{"compound": "reaction Ru(EtCp)(dmpd)* → Ru(CH3C(CH)CHC(CH2)CH3)(EtCp)* + H* on Ru(0001) precovered with 5.0 O per nm²", "system": "1.59 nm² cell, dmpd: 2,4-dimethylpentadienyl", "method": "RPBE//rev-vdW-DF2", "energy of the transition state less that on the clean surface, both relative to the gas [eV]": 0.10}
{"compound": "the gas-phase reaction InI → In + I", "method": "a collision-limit estimate on ωB97M-V//PBE0-D3(BJ)", "remark": "not checked against measurements; spin-orbit coupling is treated only roughly", "log10 of an upper bound on the high-pressure rate constant in s⁻¹ (200 °C)": -18.4, "log10 of an upper bound on the high-pressure rate constant in s⁻¹ (300 °C)": -12.7, "log10 of an upper bound on the high-pressure rate constant in s⁻¹ (400 °C)": -8.7}